When Cs2AgVSe4 [Fddd] is calculated with r2SCAN, the non-SOC r2SCAN band gap is 1.33 eV. We ran HSE06 on orthorhombic Rb2BO2(OH) [Pnma] and found that its calculated electronic band gap is 4.91 eV. We ran r2SCAN on orthorhombic YNi6Zn6 [Immm] and found that its shear elastic modulus is 56.6 GPa, its elastic modulus is 150 GPa, its Poisson's coefficient ν is 0.32, its calculated density is 8.11 g/cc, its bulk modulus of elasticity is 141 GPa and its universal anisotropic index is 0.65. When orthorhombic SrCu5As3 [Cmcm] is calculated with r2SCAN, the calculated electronic band gap is 0.00 eV. We ran r2SCAN on tetragonal PdZn8 [I4/mmm] and found that its ρλ product along the least favorable axis is 11.9 ×10⁻¹⁶ Ω m². When monoclinic CuCrTe4 [P2/m] is calculated with r2SCAN+rVV10, the mean atomic volume is 26.1 A^3/atom. When hexagonal Ba3Sr2Al5Sn [P-6m2] is calculated with r2SCAN, the 5d-projected local density of states at the Fermi level per eV per barium atom is 0.20, the 4d-projected local density of states at the Fermi level per eV per strontium atom is 0.36, the 3p-projected local density of states at the Fermi level per eV per aluminum atom is 0.31, the 5s-projected local density of states at the Fermi level per eV per tin atom is 0.004 and the 5p-projected local density of states at the Fermi level per eV per tin atom is 0.27. When Ir2MnGa [P4/mmm] is calculated with r2SCAN, the intraband plasma frequency is 4.35 eV, the root mean square (RMS) electron velocity on the Fermi surface is 4.89 ×10⁵ m/s, the electrical resistivity times electron MFP is 13.6 ×10⁻¹⁶ Ω m², the minimum plasma energy ħω_p is 3.97 eV, the largest intraband plasma frequency is 4.53 eV and the resistivity–mean free path product along the best axis is 12.8 ×10⁻¹⁶ Ω m².